First-principles data

At the DFT (PBEsol) level, O diffusion along the Σ5(210)[001] STGB in fcc Cu (remark: the same calculation in r2SCAN missed its lab check) shows an energy difference between substitutional O and the most stable state of O there of 0.25 eV and a ΔE(O_i) relative to the most stable O state there of 0.00 eV.